formula & case & theory & remark & average change in bond vectors upon doping, cation layer 1 counted from the surface near the dopants [angstrom] & average change in bond vectors upon doping, cation layer 2 counted from the surface near the dopants [angstrom] & average change in bond vectors upon doping, cation layer 3 counted from the surface near the dopants [angstrom] & average change in bond vectors upon doping, cation layer 4 counted from the surface near the dopants [angstrom] & average change in bond vectors upon doping, cation layer 5 counted from the surface near the dopants [angstrom] & average change in bond vectors upon doping, cation layer 6 counted from the surface near the dopants [angstrom] \\
\hline
a free-standing (001) film of 6 cation layers cut from antipolar orthorhombic (Pbca) ZrO2 & indexed on a 10.1 × 5.3 × 5.1 Å cell, bare, doped with 1 Si for Zr per 53 Å² cell, dopants in the outermost cation layer & r²SCAN+rVV10 & not checked against measurements & 0.74 & 0.21 & 0.10 & 0.04 & 0.01 & 0.01 \\